Simulation summary

orthorhombic ordered NaAuSe₀.₅S₀.₅ (#38) was studied in r²SCAN, where its average QTAIM atomic volume of Na equals 10.2 Å^3, its average QTAIM atomic volume of Au equals 31.8 Å^3, its average QTAIM atomic volume of Se equals 32.2 Å^3 and its average QTAIM atomic volume of S equals 29.0 Å^3.

Within r²SCAN, SrFeCoSi2 (I-4m2) is found to have an average volume per atom of 17 Å³/atom.